First-principles data

anatase TiO2 supercell of 12 formula units with 2 Ti replaced by Ga and 1 O vacancy, lowest arrangement found, stress-free, space group C2/m, the ideal anatase cell's axes a ≤ b by LDA (remark: not checked against measurements) -> cell parameter a 3.656 Å, lattice parameter b 3.775 Å, c-axis lattice constant 9.750 Å, cell volume per formula unit 33.62 Å^3, largest deviation of α, β or γ from 90° 1.5 °